First-principles data

| Formula | Space group | Theory | Result |
|---|---|---|---|
| Sc6AlAs2Se3 | C2/m | DFT-r2SCAN | interband part of Im ε(ω) at a photon energy of 0.5 eV 26; interband part of Im ε(ω) at a photon energy of 0.75 eV 17; interband part of Im ε(ω) at a photon energy of 1 eV 18; interband part of Im ε(ω) at a photon energy of 1.25 eV 15; interband part of Im ε(ω) at a photon energy of 1.5 eV 13; interband part of Im ε(ω) at a photon energy of 2 eV 9.9 |
| intermetallic Mg₂WPt₉ | P4/mmm | DFT-r2SCAN | interband ε2 averaged over 800–2500 nm 48 |
| intermetallic BaHfBi₂ | R3̄m | DFT-HSE06 | calculated band-gap energy 0.00 eV |
| Y₂Au₅Si₃ (yttrium gold silicide) | Cmc2₁ | DFT-r2SCAN | V/N 18.7 A^3/atom |